First-principles data

We ran r²SCAN on tetragonal ScCuIn$_5$ (P4/mmm) and found that its mean net atomic charge of Sc from Bader analysis is 1.39 e, its mean net atomic charge of Cu from Bader analysis is -0.33 e and its mean net atomic charge of In from Bader analysis is -0.21 e.
We ran r²SCAN on cubic TiCoRhSi (F$\bar{4}$3m) and found that its mean net atomic charge of Ti from Bader analysis is 1.44 e, its mean net atomic charge of Co from Bader analysis is -0.19 e, its mean net atomic charge of Rh from Bader analysis is -1.23 e and its mean net atomic charge of Si from Bader analysis is -0.02 e.
When K3(CO3)F (R-3c) is calculated with r²SCAN, the mean net atomic charge of K from Bader analysis is 0.87 e, the mean net atomic charge of C from Bader analysis is 2.29 e, the mean net atomic charge of O from Bader analysis is -1.34 e and the mean net atomic charge of F from Bader analysis is -0.87 e.
We ran r²SCAN on tetragonal CaCo$_2$C$_2$ (I4/mmm) and found that its mean net atomic charge of Ca from Bader analysis is 1.44 e, its mean net atomic charge of Co from Bader analysis is 0.45 e and its mean net atomic charge of C from Bader analysis is -1.16 e.
We ran r2SCAN+rVV10 on monoclinic Tl$_4$Sb$_2$S$_5$ (Cm) and found that its mean net atomic charge of Tl from Bader analysis is 0.58 e, its mean net atomic charge of Sb from Bader analysis is 1.14 e and its mean net atomic charge of S from Bader analysis is -0.92 e.
We ran r²SCAN on rhombohedral Ca$_4$In$_2$Al (R$\bar{3}$m) and found that its mean net atomic charge of Ca from Bader analysis is 1.29 e, its mean net atomic charge of In from Bader analysis is -2.07 e and its mean net atomic charge of Al from Bader analysis is -1.00 e.
We ran r²SCAN on cubic NiPdAgIn (F$\bar{4}$3m) and found that its mean net atomic charge of Ni from Bader analysis is -0.07 e, its mean net atomic charge of Pd from Bader analysis is -0.45 e, its mean net atomic charge of Ag from Bader analysis is -0.08 e and its mean net atomic charge of In from Bader analysis is 0.59 e.
When rhombohedral Ba$_4$PuRu$_3$O$_{12}$ (R$\bar{3}$m) is calculated with r2SCAN+U, the mean net atomic charge of Ba from Bader analysis is 1.62 e, the mean net atomic charge of Pu from Bader analysis is 2.40 e, the mean net atomic charge of Ru from Bader analysis is 1.72 e and the mean net atomic charge of O from Bader analysis is -1.17 e.
We ran r2SCAN+rVV10 on rhombohedral K$_3$Na$_3$CdCl$_8$ (R$\bar{3}$m) and found that its mean net atomic charge of K from Bader analysis is 0.85 e, its mean net atomic charge of Na from Bader analysis is 0.88 e, its mean net atomic charge of Cd from Bader analysis is 1.21 e and its mean net atomic charge of Cl from Bader analysis is -0.80 e.
We ran r²SCAN on monoclinic Rb$_3$TlO$_3$ (C2/m) and found that its mean net atomic charge of Rb from Bader analysis is 0.82 e, its mean net atomic charge of Tl from Bader analysis is 1.25 e and its mean net atomic charge of O from Bader analysis is -1.24 e.
We ran r²SCAN on monoclinic MgHf$_2$Ti$_3$N$_6$ (C2/m) and found that its mean net atomic charge of Mg from Bader analysis is 1.72 e, its mean net atomic charge of Hf from Bader analysis is 2.17 e, its mean net atomic charge of Ti from Bader analysis is 1.84 e and its mean net atomic charge of N from Bader analysis is -1.93 e.
When RbRhAs (P4/nmm) is calculated with r2SCAN+rVV10, the mean net atomic charge of Rb from Bader analysis is 0.54 e, the mean net atomic charge of Rh from Bader analysis is -0.21 e and the mean net atomic charge of As from Bader analysis is -0.31 e.